Computed values

HSEsol predicts that LaC2 in Fm-3m (on the lattice of LaN2) has an electronic DOS in a window of about ±0.2 eV centered on the Fermi energy of 0.669 states/eV per atom and a Fermi-surface average of v_F of 6.792 10⁵ m/s.

B1WC gives SO₂ (sulfur dioxide) in #41 a theoretical lowest direct bandgap of 5.007 eV.

r2SCAN predicts that WIrCoCu in #216 has a cell volume per atom of 13.3 A^3/atom.

SevenNet-0 (machine-learned potential) gives CaO₂ (calcium peroxide) in #139 a cell volume per atom of 12.5 A^3/atom.

SevenNet-l3i5 (machine-learned potential) gives VNiSi in #62 a cell volume per atom of 12.2 A^3/atom.

PBEsol predicts that Zr₃Pd₂PtIn₃ in #189 has a cell volume per atom of 19.1 A^3/atom.

PET-OMAD-S (machine-learned potential) gives InGaAl₂BP₅ in #8 a bulk modulus B_0 of 86 GPa.

r2SCAN gives Ta₄TiAl₃ in #69 (at the lattice parameters of Zr₄TiAl₃) a mean nearest-neighbour distance of 2.943 Å and a ⟨d_NN⟩ (Ta site, 12-fold coordination) of 3.040 Å.

SevenNet-l3i5 (machine-learned potential) gives CuFeCl₃I in #1 (remark: not the ground state) a cell volume per atom of 31.7 A^3/atom.

PBEsol gives Cu₂MnHfS₄ in #121 ((010) biaxial strain, ε = +1%) (remark: doubtful) a hole effective mass (harmonic mean over directions) of 1.144 m₀.

MACE-MPA-0 (machine-learned potential) predicts that Hf₂ZnAl in #123 (remark: without LO-TO splitting) has a highest optical phonon frequency at Γ of 258 cm⁻¹.

PET-MAD-S 1.6 (machine-learned potential) predicts that MoWCoNi₂Si₄ in #5 has a cell volume per atom of 14.0 A^3/atom.